Q: What does MACE-MPA-0 (machine-learned potential) give for KLaZr2O6 [Amm2]?
A: The wavenumber of the lowest-lying optical phonon at the Brillouin zone centre (negative if imaginary) is -34.93 cm^-1.

Q: What does GGA-PBE give for RuCoIrSi6 (ruthenium cobalt iridium silicide) [I4mm, tetragonal]?
A: The DOS at the Fermi level is 0.437 states/eV per atom.

Task: estimate the vdW-DF result for ordered W0.125Mo0.875N [P-6m2, hexagonal] (ε_biax = +1.6% in the (0001) plane).
Answer: theoretical Eg 0.00 eV

Task: estimate the MACE-MPA-0+D3(BJ) (machine-learned potential) result for LaYO3 (lanthanum yttrium oxide) [P3m1, trigonal].
Answer: mean atomic volume 14.9 Å³/atom

Q: What does AM05 give for LiPtF6 (lithium platinum fluoride) [R-3, rhombohedral] (+1% uniaxial strain parallel to [0001])?
A: The DOS within ~0.2 eV of EF is 0.939 states/eV per atom.

Q: What does GGA-PBEsol give for BAlNP [R3m] (+1% biaxial strain in the (0001) plane)?
A: The cell length a is 3.190 Å, the length of lattice vector c is 15.85 Å, the theoretical density is 2.953 g/cm³, the mean nearest-neighbour (NN) spacing is 1.773 Å, the shortest N–neighbor distance in the first coordination shell is 1.591 Å and the largest N–ligand distance in the first coordination shell is 1.591 Å.

Q: What does GGA-PBE give for Rb2PtCl4 (rubidium platinum chloride) [P4/mmm, tetragonal] (same cell size and shape as Cs2PtCl4) (remark: without LO-TO splitting)?
A: The top zone-centre optical mode is 310 cm^-1.

Task: estimate the LDA result for BaMgTe4 (barium magnesium telluride) [P2_1/c, monoclinic].
Answer: hole effective mass (harmonic mean over directions) 0.423 m₀